Task: estimate the r²SCAN+rVV10 result for an O atom (in CH2O; bonded to C, and to 2 Hf of the surface) of reacted HCHO (turned into CH3O2 (with OH from the slab, on Hf)) on amorphous HfO2 with 6.7 OH per nm² (coverage 0.84 per nm²) (remark: one small patch, and a learned potential made the glass; other products may be lower).
Answer: O-C bond distance 1.42 Å, minimum O–Hf bond distance to the substrate 2.19 Å, distance from O to the farthest surface Hf atom bonded to it 2.22 Å and height relative to the topmost heavy atom of the surface before adsorption -1.8 Å